Simulation summary

Within r2SCAN+rVV10, RbCuTe₂ (P4/nmm) is found to have a magnetic moment of 0.00 μB/atom.
RbPN2 (I-42d) was studied in r2SCAN+rVV10, where its magnetic moment equals 0.00 μB/atom.
BaPt₂Sn₂ (C2/m) was studied in r²SCAN, where its magnetic moment equals 0.00 μB/atom.
Within HSE06, Cu₂InGaTe₄ (I4̄) is found to have a magnetic moment of 0.00 μB/atom.
Zn₃BeS₄ (R3m) was studied in HSE06, where its magnetic moment equals 0.00 μB/atom.
LaZnSn (P6₃/mmc) was studied in r²SCAN, where its magnetic moment equals 0.00 μB/atom.
Within r2SCAN+rVV10, Cu₂CdSnTe₂S₂ (Fmm2) is found to have a magnetic moment of 0.00 μB/atom.
KLiSe (P4/nmm) was studied in r2SCAN+rVV10, where its magnetic moment equals 0.00 μB/atom.
Ag8SnAs7Se16 (P-1) was studied in r2SCANh, where its magnetic moment equals 0.00 μB/atom.
Within r²SCAN, Gd₂Tl₃Sn₃ (Pmmm) is found to have a magnetic moment of 0.00 μB/atom.
Within r2SCAN+D4, Si(SeO₃)₂ (P2₁/c) is found to have a magnetic moment of 0.00 μB/atom.
Li4Mn3Ti5O16 (Cm) was studied in r2SCAN+U (remark: the magnetic order is undecided), where its magnetic moment equals 0.18 μB/atom.
Pd₃Sb₂P (Cmc2₁) was studied in r²SCAN, where its magnetic moment equals 0.00 μB/atom.
Within BEEF-vdW, ErNi₂Al₃ (P6/mmm) (remark: 4f moments left out) is found to have a magnetic moment of 0.00 μB/atom.
InGeSe₃ (R3̄) was studied in vdW-DF3-opt2, where its magnetic moment equals 0.00 μB/atom.
Mo₄O₁₁ (Pc) was studied in r2SCAN+U, where its magnetic moment equals 0.03 μB/atom.
Within r²SCAN, ErCrO₃ (Pnma) (remark: 4f moments left out) is found to have a magnetic moment of 0.00 μB/atom.
Within HSE06, In2SnO5 (Pnma) is found to have a magnetic moment of 0.00 μB/atom.
Within r2SCAN+rVV10, fluoborite (Mg₃(BO₃)F₃) is found to have a magnetic moment of 0.00 μB/atom.
Within r²SCAN, KSn₂Se₄ (Cm) is found to have a magnetic moment of 0.00 μB/atom.
Within r²SCAN, BaCu7Ga6 (Ibam) is found to have a magnetic moment of 0.00 μB/atom.
Within r2SCAN+rVV10, Zn₃SeS₂ (Cmc2₁) is found to have a magnetic moment of 0.00 μB/atom.
PbAl₂O₄ (Ama2) was studied in r²SCAN, where its magnetic moment equals 0.00 μB/atom.
Within r2SCAN+rVV10, Mn₂RhTe₆ (C2/m) (remark: the magnetic order is undecided) is found to have a magnetic moment of 0.00 μB/atom.